Calculated properties

Compound	Case	Theory	Remark	Result
amorphous In-Ga oxide (In:Ga = 3:1)	metal with a share of the trapped electrons at an O vacancy holding one H (charge -1; with two electrons trapped on metals)	r2SCAN ΔSCF	not checked against measurements; a learned potential made the glass; most sites may ionize in a larger cell; some sites aren't minima in HSE06; some sites include a lasting rearrangement of the glass; most sites are probably less stable than at charge +1	scatter (1σ) of the core-level Ga 2p binding-energy shift (over 8 sites where that is Ga) 0.26 eV; scatter (1σ) of the core-level In 3d binding-energy shift (over 25 sites where that is In) 0.24 eV
amorphous In-Ga-Zn oxide (In:Ga:Zn = 2:1:3)	nearest metal to an H on metal at an O vacancy holding one H (charge +1)	r2SCAN ΔSCF	not checked against measurements; a learned potential made the glass	scatter (1σ) of the core-level Ga 2p binding-energy shift (over 4 sites where that is Ga) 0.11 eV
amorphous In-Ga-Zn oxide (In:Ga:Zn = 1:4:1)	metal with a share of the trapped electrons at an O vacancy holding one H (charge -1; with two electrons trapped on metals)	r2SCAN ΔSCF	not checked against measurements; a learned potential made the glass; some sites may ionize in a larger cell; some sites include a lasting rearrangement of the glass; most sites are probably less stable than at charge +1	scatter (1σ) of the core-level Ga 2p binding-energy shift (over 31 sites where that is Ga) 0.28 eV; scatter (1σ) of the core-level In 3d binding-energy shift (over 11 sites where that is In) 0.40 eV; scatter (1σ) of the core-level Zn 2p binding-energy shift (over 4 sites where that is Zn) 0.37 eV
amorphous Ga2O3 (a-Ga2O3)	nearest metal to an H on metal at an O vacancy holding two H (charge +2)	LAK ΔSCF on r2SCAN geometries	not checked against measurements; a learned potential made the glass	scatter (1σ) of the core-level Ga 2p binding-energy shift (over 8 sites where that is Ga) 0.36 eV